Simulation summary

Calculations on FePtO4 (space group Cmmm) with r2SCAN+U yield a bulk modulus K of 200 GPa.

With r2SCAN, we obtain for Sn3GeO8 (space group Immm) a bulk modulus K of 213 GPa.

With r2SCAN+rVV10, we obtain for Rb2S5 (space group P212121) a bulk modulus K of 16 GPa.

With r2SCAN, we obtain for orthorhombic RbMoSbO6 (space group Ima2) a bulk modulus K of 88 GPa.

With r2SCAN+rVV10, we obtain for Mg2Ga2Se5 (space group P-3m1) a bulk modulus K of 40 GPa.

Calculations on monoclinic Pb2Ti3O8 (space group Cm) with r2SCAN yield a bulk modulus K of 123 GPa.

With r2SCAN+U, we obtain for LTT La2CoO4 a bulk modulus K of 131 GPa.

Calculations on monoclinic LaSbS3 (space group P21/c) with r2SCAN+rVV10 yield a bulk modulus K of 30 GPa.

With r2SCAN+D4, we obtain for As8Te3 (space group R-3m) a bulk modulus K of 38 GPa.

With r2SCAN, we obtain for monoclinic Ta5W5Mo2 (space group C2/m) a bulk modulus K of 260 GPa.

With r2SCAN, we obtain for orthorhombic HoFe6Ga6 (space group Immm) a bulk modulus K of 128 GPa.

Calculations on trigonal Tb2O2Se (space group P-3m1) with r2SCAN+rVV10 yield a bulk modulus K of 125 GPa.